First-principles data

* Cu2BeSiS4 (space group I-4): r2SCAN+rVV10 net magnetic moment 0.0 μB per atom
* Ag2ZnSiS4 (space group Pc): DFT (r2SCAN) net magnetic moment 0.0 μB per atom
* NaGdCu2F8 (space group I422): r2SCAN+U (remark: the magnetic order is undecided) net magnetic moment 0.4 μB per atom
* Sc3TaCo4 (space group P4/mmm): DFT (r2SCAN) (remark: the magnetic order is undecided) net magnetic moment 0.3 μB per atom
* Cu2In2Te3S (space group C2): r2SCAN+rVV10 net magnetic moment 0.0 μB per atom
* Pr4AsSe3 (space group I4/mmm): r2SCAN+rVV10 (remark: 4f moments left out) net magnetic moment 0.0 μB per atom
* MgZnTeSe (space group R3m): r2SCAN+rVV10 net magnetic moment 0.0 μB per atom
* Ti2NbSb (space group P4/mmm): DFT (r2SCAN) (remark: the magnetic order is undecided) net magnetic moment 0.1 μB per atom
* manganese(II) orthosilicate (Mn2SiO4) (space group I-42d): DFT (r2SCAN) net magnetic moment 0.0 μB per atom
* Sn2Te3 (space group R-3m): hybrid DFT (HSE06) net magnetic moment 0.0 μB per atom
* Sc5Pd2 (space group C2/c): DFT (r2SCAN) (remark: the magnetic order is undecided) net magnetic moment 0.2 μB per atom
* In4SnTe7 (space group Pmn21): r2SCAN+rVV10 net magnetic moment 0.0 μB per atom
* CsKTe (space group P4/nmm): HSE06+D3 net magnetic moment 0.0 μB per atom
* aluminate sodalite Sr4Al6WO16 (space group I-43m): DFT (r2SCAN) net magnetic moment 0.0 μB per atom
* YSb(PO4)2 (space group I-4m2): hybrid DFT (HSE06) net magnetic moment 0.0 μB per atom
* Li3BiO4 (space group Pmn21): DFT (r2SCAN) net magnetic moment 0.0 μB per atom
* MgCd2Te3 (space group Imm2): hybrid DFT (HSE06) net magnetic moment 0.0 μB per atom
* MgNi4Al3 (space group R-3m): DFT (r2SCAN) net magnetic moment 0.0 μB per atom
* YCu3Te3 (space group R-3): DFT (r2SCAN) net magnetic moment 0.0 μB per atom
* HfZr4N5 (space group R-3m): DFT (r2SCAN) net magnetic moment 0.0 μB per atom
* cubic dicalcium silicide: DFT (r2SCAN) net magnetic moment 0.0 μB per atom
* Cs12K3Au4 (space group Im-3m): DFT (r2SCAN) net magnetic moment 0.0 μB per atom
* Sn3S2Cl2 (space group C2/m): optB86b-vdW net magnetic moment 0.0 μB per atom
* Mg2Cd3SeS4 (space group I-4m2): hybrid DFT (HSE06) net magnetic moment 0.0 μB per atom